DFT results

| formula | system | functional | remark | result |
|---|---|---|---|---|
| 2nd TS of Ge-Te scission in GeTe wet etching (etchant HF, water solvent, cluster model GeH2(OH)-TeGeH3) | 3 further explicit waters, etchant at 1 mol/L, associative path; at this point: Ge-Te breaks | B3LYP-D4/C-PCM | - | Ge–Te(leaving group) distance 3.895 angstrom; magnitude of the imaginary frequency ν‡ 37 cm^-1 |
| transition state in the aqueous cleavage of the Ge-Te bond of GeH2(OH)-TeGeH3 (a cluster model of GeTe) by H3PO4 | 3 further explicit waters, etchant at 1 mol/L, direct path with no adduct; at this point: Ge-O forms and Ge-Te breaks | B3LYP-D4/C-PCM | the vibrations don't confirm a saddle | Ge–Te(leaving group) distance 3.758 angstrom; magnitude of the imaginary frequency ν‡ 28 cm^-1; bond-forming Ge–O distance 1.856 angstrom; entering group–reaction centre–leaving group angle 163 degrees |